Calculated properties

| crystal | symmetry | system | theory | remark | substitution energy [eV] |
|---|---|---|---|---|---|
| Hf2FeIr | Fm-3m | Ti substituting for Hf, 1 in 16 | PET-OMat-S (machine-learned potential) | - | 0.20 |
| hexagonal CaCuBi | #186 | tellurium-on-bismuth substitution (Te_Bi), 1 out of 8 | HSE06 hybrid DFT | doubtful: it includes the strain energy of another functional's geometry | -0.24 |
| orthorhombic CaRhIn₄ | #51 | tin-on-indium substitution (Sn_In) (next to 2 Ca, 8 In and 2 Rh), 1 out of 16 | HSE06 hybrid DFT | doubtful: it includes the strain energy of another functional's geometry | 0.05 |
| tetragonal MgZr₂In | #123 | lead-on-magnesium substitution (Pb_Mg), 1 out of 8 | PET-OMat-S (machine-learned potential) | - | -0.14 |